At the level of a mean-field microkinetic model on r2SCAN+rVV10//rev-vdW-DF2 (worse than guessing on published processes), thermal ALD of MoSi₂ on the Si-terminated MoSi₂(101̄1) surface of the hexagonal phase, with Mo(C₆H₆)₂, SiCl₄ and H₂ as first, second and third reactants (doses: 10 Pa for 2 s then 100 Pa for 10 s then 100 Pa for 10 s, with 5 s purges) (remark: this model missed its lab check; the model has no sink for the precursor's carbon, so any that stays limits growth; no growth of MoSi2, with solid C favoured; that may be false, as this functional puts deposition too far uphill) shows a net Mo atom uptake per ALD cycle at 400 °C of 0.095 atoms/nm² and a net Si atom uptake per ALD cycle at 400 °C of 0.052 atoms/nm². At the level of a mean-field microkinetic model on RPBE//rev-vdW-DF2 (worse than guessing on published processes), thermal ALD of Mo2N on Mo/N-terminated β-Mo2N(001) from MoI4, then (CH3)2NNH2 (doses: 10 Pa for 2 s then 100 Pa for 10 s, with 5 s purges) (remark: this model missed its lab check; the model lacks some of a nitride's states, so a lack of growth may be false; growth from the precursor alone may be false; saturation is unsure, as dense layers rebuild the surface; no growth of Mo2N; that may be false, as this functional puts deposition too far uphill) shows a net Mo atom uptake per ALD cycle at 100 °C of 0.00 atoms/nm², a net N atom uptake per ALD cycle at 100 °C of 0.00 atoms/nm², a net Mo atom uptake per ALD cycle at 200 °C of 0.00 atoms/nm² and a net N atom uptake per ALD cycle at 200 °C of 0.00 atoms/nm². At the level of a mean-field microkinetic model on optB88-vdW//rev-vdW-DF2 (worse than guessing on published processes), Mo thermal ALD on Mo(111) (precursor: Mo(C6H5C2H5)2, reactant: O₂) (doses: 10 Pa for 2 s then 100 Pa for 10 s, with 5 s purges, PhEt: ethylbenzene) (remark: this model missed its lab check; the growth of metal is probably false, as such processes give oxides; the precursor already loosens a ligand as it lands; the model has no sink for the precursor's carbon, so any that stays limits growth; saturation is unsure, as dense layers rebuild the surface; no growth of Mo, with solid MoO2 favoured; that may be false, as this functional puts deposition too far uphill) shows a net Mo atom uptake per ALD cycle at 100 °C of 0.00 atoms/nm². At the level of a mean-field microkinetic model on r2SCAN+rVV10//rev-vdW-DF2 (worse than guessing on published processes), thermal ALD of Mo₅Si₃ on Si-terminated Mo₅Si₃(110) using MoO₂Br₂ and then SiH₃N(CH₃)₂ (doses: 10 Pa for 2 s then 100 Pa for 10 s, with 5 s purges) (remark: this model missed its lab check; some by-products' volatility is assumed; saturation is unsure, as dense layers rebuild the surface; no growth of Mo5Si3, with solid C favoured; that may be false, as this functional puts deposition too far uphill; not yet steady) shows a net Mo atom uptake per ALD cycle at 200 °C of 0.00 atoms/nm² and a net Si atom uptake per ALD cycle at 200 °C of 0.00 atoms/nm².